{"formula": "Sc3As2Te", "sg": "P63/mmc", "case": "phosphorus incorporated on the tellurium sublattice, 1 of 8 replaced", "xc": "N12", "remark": "doubtful: it includes the strain energy of another functional's geometry", "substitution energy [eV]": 0.14}
{"formula": "In2CdO4", "sg": "I41/amd", "case": "nickel incorporated on the cadmium sublattice, 1 of 4 replaced", "xc": "r2SCAN", "remark": "doubtful: the run may have ended in a false, metastable or unconverged electronic or spin state", "substitution energy [eV]": 1.96}
{"formula": "InPdPtZr (110)", "sg": "F-43m", "case": "9.3 Å slab", "xc": "mBEEF", "density of states within about 0.2 eV of the Fermi level [states/eV per atom]": 0.591}
{"formula": "Cu3AsS4", "sg": "P-43m", "case": "In substituting for Cu, 1 in 12", "xc": "r2SCAN", "density of states within about 0.4 eV of the Fermi level [states/eV per atom]": 0.332}
{"formula": "SrAuBiSe3", "sg": "P21/m", "xc": "HSE06", "remark": "doubtful: it includes the strain energy of another functional's geometry", "formation energy [eV/atom]": -0.86}
{"formula": "Hf5ZrC3N3", "sg": "P3m1", "case": "neutral Hf vacancy (site 1 of 5), 36-atom cell", "xc": "PBEsol", "density of states within about 0.4 eV of the Fermi level [states/eV per atom]": 0.201}
{"formula": "OsO2Cl2", "case": "neutral osmium on the chlorine site in a sheet, supercell size: 20 atoms", "xc": "HSE06", "remark": "doubtful", "work function [eV]": 6.59}
{"formula": "Mg7In", "sg": "P-6m2", "case": "Sn substituting for Mg (site 2 of 3), 4.76% Sn", "xc": "TPSS", "density of states within about 0.4 eV of the Fermi level [states/eV per atom]": 0.422}
{"formula": "SnHgK2Se4", "sg": "I-42m", "xc": "HSE06", "calculated widest gap near the Fermi level [eV]": 2.409, "calculated gap between filled and empty levels [eV]": 2.409, "lab value": "SnHgK2Se4 (tetragonal): band gap = 2.01 eV"}
{"formula": "Ga3Cu3Ti2Hf", "sg": "Amm2", "xc": "r2SCAN+SOC", "formation energy [eV/atom]": -0.36}
{"formula": "CuNi3Ca2Si2 (11-20)", "sg": "P3m1", "case": "9.9 Å slab", "xc": "HSE06", "density of states within about 0.2 eV of the Fermi level [states/eV per atom]": 0.426}
{"formula": "ordered In0.5Ga0.5P0.75As0.25", "sg": "Amm2", "case": "neutral gallium vacancy (next to 2 As and 2 P), supercell size: 32 atoms", "xc": "PBEsol", "remark": "doubtful", "net spin moment of the cell [μB]": 0.224, "largest spin moment on one atom [μB]": 0.024}
{"formula": "ordered Mg0.5Cd0.25Zn0.25Se (100)", "sg": "I-42m", "case": "11.8 Å slab", "xc": "HISS", "electron affinity [eV]": 5.13}
{"formula": "SnAu5As2", "sg": "Immm", "xc": "LDA", "remark": "doubtful: it includes the strain energy of another functional's geometry", "formation energy [eV/atom]": 0.08}
{"formula": "VGeSb (100)", "sg": "P4/nmm", "case": "9.0 Å slab", "xc": "LDA", "work function [eV]": 4.69}
{"formula": "Cu4Pd (010)", "sg": "C2/m", "case": "5.5 Å slab", "xc": "MEAM (force field)", "surface energy [J/m2]": 1.51}